1. amorphous In-Ga-Zn-O (In:Ga:Zn = 1:3:2), O atom (bonded to 2 In and 1 Ga; 2.46 Å from the defect) at interstitial H (charge +1; as a hydroxyl; nearest metals Zn at 2.4 Å, Zn at 2.5 Å, In at 2.6 Å, Ga at 2.6 Å and In at 2.7 Å): r2SCAN (remark: such values missed their lab check; a learned potential made the glass; the sign means little, as η is near 1) oxygen-17 quadrupolar coupling C_Q 5.05 MHz, quadrupolar asymmetry parameter ηQ 0.90
2. non-crystalline InGaZnO4, O atom (bonded to 1 In, 1 Ga and 1 Zn; 3.69 Å from the defect) at interstitial H (charge +1; as a hydroxyl; nearest metals Zn at 2.3 Å, Zn at 2.4 Å, Zn at 2.5 Å, In at 2.5 Å and In at 2.7 Å): LAK on r2SCAN geometries (remark: such values missed their lab check; a learned potential made the glass) oxygen-17 quadrupolar coupling C_Q 4.15 MHz
3. amorphous In-Ga-Zn-O (In:Ga:Zn = 10:1:1), O atom (bonded to 3 In; 2.70 Å from the defect) (the lower in coupling of 2 such) at an O vacancy (charge 0; the missing O was bonded to 3 In; nearest metals In at 1.8 Å, In at 2.3 Å, In at 2.3 Å, In at 3.1 Å and In at 3.6 Å): HSE06 on r2SCAN geometries (remark: such values missed their lab check; a learned potential made the glass; it may ionize in a larger cell) oxygen-17 quadrupolar coupling C_Q 5.19 MHz
4. amorphous In-Ga-Zn-O (In:Ga:Zn = 1:2:1), O atom (bonded to 1 In and 2 Ga at 1.85 to 2.09 Å), defect-free, melt-quenched sample 4: HSE06 on r2SCAN geometries (remark: such values missed their lab check; a learned potential made the glass) oxygen-17 quadrupolar coupling C_Q 6.28 MHz
5. amorphous In-Ga-Zn oxide (In:Ga:Zn = 5:1:6), O atom (bonded to 2 In and 1 Ga; 3.64 Å from the defect) at an O vacancy holding one H (charge +1; as H on metal; the missing O was bonded to 4 In; nearest metals In at 1.9 Å, In at 2.3 Å, In at 2.3 Å, In at 2.4 Å and In at 3.8 Å): HSE06 on r2SCAN geometries (remark: such values missed their lab check; a learned potential made the glass) oxygen-17 quadrupolar coupling C_Q 3.94 MHz
6. amorphous In-Ga-Zn oxide (In:Ga:Zn = 5:1:3), O atom (bonded to 3 In and 1 Zn at 2.02 to 2.22 Å), defect-free, quenched sample 2: r2SCAN (remark: such values missed their lab check; a learned potential made the glass) oxygen-17 quadrupolar coupling C_Q 2.78 MHz, quadrupolar asymmetry parameter ηQ 0.37
7. amorphous In2O3, O atom (bonded to 3 In at 2.02 to 2.11 Å), defect-free, quenched sample 1: r2SCAN (remark: such values missed their lab check; a learned potential made the glass) oxygen-17 quadrupolar coupling C_Q 4.77 MHz, quadrupolar asymmetry parameter ηQ 0.41
8. a-InZnO (In:Zn = 2:1), O atom (bonded to 2 In and 1 Zn; to 3 In and 1 Zn without the defect; 1.66 Å from the defect) at interstitial H (charge -1; as a hydroxyl; nearest metals In at 2.5 Å, Zn at 2.6 Å, In at 2.7 Å, In at 2.9 Å and In at 2.9 Å): r2SCAN (remark: such values missed their lab check; a learned potential made the glass; it may ionize in a larger cell; metals trap two of the electrons, and in HSE06 such forms are almost never as stable as charge +1; includes a lasting rearrangement of the glass) oxygen-17 quadrupolar coupling C_Q -4.09 MHz, quadrupolar asymmetry parameter ηQ 0.89